compound, case, method, remark, result
reaction HfH(NH2)(Cp)* → Hf(NH2)(Cp)* + H* on Hf/N-terminated HfN(100), -, RPBE//rev-vdW-DF2, this method puts whole depositions too far uphill, "energy change of the surface reaction, each species adsorbed on its own 0.51 eV"
dissociation of adsorbed CH3CCH2N(CH3)CH3 into adsorbed N(CH3)2 and CH3CCH2 on the Al-terminated Ni2Al3(10-11) surface, -, rev-vdW-DF2, not checked against measurements, "energy change of the surface reaction, each species adsorbed on its own -0.58 eV"
cyclo[C(CH2CH3)(SiCl2)CHCHCHCH](ad) → C2H5C5H4(ad) + SiCl2(ad) on CoSi2(110) (Co/Si termination), -, RPBE//rev-vdW-DF2, not checked against measurements, "energy change of the surface reaction, each species adsorbed on its own -0.23 eV"
reaction Cu(CH3N(CH3)CH2C(CH3)O)* → Cu* + CH3N(CH3)CH2C(CH3)O* on Al/Cu-terminated θ-CuAl2(101), -, RPBE//rev-vdW-DF2, this method puts whole depositions too far uphill, "energy change of the surface reaction, each species adsorbed on its own -0.25 eV"
reaction Al(dmap)Cl2* → Al(dmap)Cl* + Cl* on Al-terminated NiAl(100), dmap: 1-dimethylamino-2-propoxide, optB88-vdW//rev-vdW-DF2, this method puts whole depositions too far uphill, "energy change of the surface reaction, each species adsorbed on its own -0.15 eV"
(100) ScF3 at the fivefold site, "ligand transfer F* + TiCl4 → Cl* + TiFCl3, which hands Cl to a top Sc atom (originally bonded to 5 F; already with 2 Cl in place of as many F), 1.62 nm² cell", ωB97M-V//r2SCAN+rVV10, not checked against measurements; other bonds change too, "E_rxn, isolated reactants to isolated products -0.33 eV; reaction energy to the adsorbed products, referenced to the separated reactants, excluding desorption -0.91 eV; desorption energy of the volatile product 0.58 eV"
bare InP(110) surface, "etch step COF2(g) → COF (on 1 P) + F (on 1 In) (COF2 breaking its C-F bond), 1.47 nm² cell", HSE06-D3(BJ)//r2SCAN+rVV10, not checked against measurements, ΔE from the separated reactants to the product -0.91 eV
pristine α-Al2O3(1-102), "etch step *OH + *OH → *O + H2O(g) (H2O forming from OH and a neighbouring OH; once the site has reacted with 2 HF), 1.22 nm² cell", RPBE//r2SCAN+rVV10, not checked against measurements; the initial surface may have a lower form; the product is barely a minimum, "reaction energy to the adsorbed final state, before desorption 1.33 eV"
dissociation of adsorbed SiCl2OCH3 to adsorbed CH3O and SiCl2 on Si-terminated HfSi(210) (lattice constants b < c < a), -, RPBE//rev-vdW-DF2, not checked against measurements, "energy change of the surface reaction, each species adsorbed on its own 0.06 eV"
CH3CH2I* → CH3CHI* + H* on Rh(111) with 1.3 hfac ligands per nm² preadsorbed, "1.57 nm² cell, hfac: hexafluoroacetylacetonate", RPBE//rev-vdW-DF2, not checked against measurements, "energy change of the surface reaction, each species adsorbed on its own 0.18 eV"
"Mo(110), with half a layer of O in threefold hollows (2×1)", "reaction Hf(NMe2)4 → Hf(NMe2)3* + NMe2* (dissociative adsorption), 1.12 nm² cell", rev-vdW-DF2//r2SCAN+rVV10, not checked against measurements, "ΔE_rxn from the separated reactants to the product -2.92 eV; product energy referenced to the separated reactants, at the energetically preferred site found -3.26 eV"
"CO2* → CO* + O* step on a η2-CuAl(001) slab with Al/Cu termination, Miller indices referred to axes b < c < a", -, optB88-vdW//rev-vdW-DF2, not checked against measurements, "energy change of the surface reaction, each species adsorbed on its own 0.16 eV"
H-covered Ge(111), "reaction CH3(g) + H* → CH4(g) (abstraction by a radical) at a surface Ge atom, 1.25 nm² cell", HSE06-D3(BJ)//r2SCAN+rVV10, not checked against measurements; its electronic state is in doubt, "reaction energy to the adsorbed product state, referenced to the separated reactants, before desorption -1.74 eV; desorption energy of the gas-phase product 0.13 eV"
bare GaP(110) surface, "etch step (*Br)2(*PH)GaBr → the surface without it + GaBr3(g) (GaBr3 leaving; once the site has reacted with 3 HBr), 1.25 nm² cell", HSE06-D3(BJ)//r2SCAN+rVV10, not checked against measurements, ΔE_r for forming the separated products 1.84 eV
reaction Zr(CH2)* → Zr* + CH2* on Al-terminated D023-ZrAl3(110), -, RPBE//rev-vdW-DF2, this method puts whole depositions too far uphill, "energy change of the surface reaction, each species adsorbed on its own -0.09 eV"
CF* decomposition to C* and F* over nitrogen-covered Ru(0001) (5.9 N adatoms per nm²), 1.02 nm² cell, rev-vdW-DF2, not checked against measurements, "energy change of the surface reaction, each species adsorbed on its own 0.46 eV"